orthorhombic Zr2ON2 in Fddd | DFT (r2SCAN) | formation enthalpy -2.22 eV per atom
tetragonal Hf7AgGa2 intermetallic in P4/mmm, (001) surface plane | DFT (r2SCAN) | surface energy per unit area 1.53 J m-2
monoclinic Zn5SbO7F in Cm | hybrid DFT (HSE06) | calculated band-gap energy 3.06 eV
Ba3SrAg8Si4S16 in F222 | DFT (r2SCAN) | electronic part of the relative permittivity at the r²SCAN level 5.76
Bi4As3Se in Pm | r²SCAN+rVV10 | formation enthalpy -0.07 eV per atom
KBiTe2 in R-3m | DFT (r2SCAN) | elastic shear modulus 17 GPa | modulus of elasticity 42 GPa
monoclinic Be16NiSi16As32 in P2, hydrogen at an interstitial site | r²SCAN, against HSE06's band edges | donor ionization energy 0.75 eV | acceptor ionization energy 0.72 eV | deepest defect energy level (above the VBM or below the CBM, whichever is closer) 0.48 eV | H⁺ interstitial formation energy at the valence band edge 1.28 eV
triclinic Bi11TlO6F24 in P1 | r²SCAN+rVV10 | bulk modulus B_0 68 GPa
monoclinic V8Ta6Ge3C10As3 in Pm | DFT (r2SCAN) | volume 12.1 Å³ per atom
MgCdS2 in Pna21 | G0W0 with spin-orbit coupling | calculated band-gap energy 3.94 eV
Bi2MgS4 in C2/m, Sn on Bi's site | r²SCAN+rVV10, against HSE06's band edges | donor ionization energy 1.56 eV | acceptor ionization energy 0.72 eV | deepest defect energy level (above the VBM or below the CBM, whichever is closer) 0.72 eV | defect PL peak position 1.08 eV | classical capture barrier height in the configuration coordinate diagram 0.54 eV
rhombohedral Sr2Au3 intermetallic in R-3m | r²SCAN+rVV10 | net magnetization 0.00 Bohr magnetons per atom